First-principles data

1. methylated a-SiO$_{2}$ representing SiOCH, with surface densities of 2.8 nm⁻² for Si-CH$_{3}$ and 1.4 nm⁻² for OH, reaction O-H* + SiMe2(nBu)(NMe2) → O-SiMe2(nBu)* + HNMe2 (SiMe2(nBu)(NMe2) = butyl(dimethylamino)dimethylsilane), 1.45 nm² of surface per supercell: ωB97M-V//r²SCAN+rVV10 with a CCSD(T) cluster correction (remark: r2SCAN+rVV10 missed its lab check on barriers; one patch of a glass that a learned potential made; the slab may have a lower form) E$_{TS}$ relative to the separated reactants -0.53 eV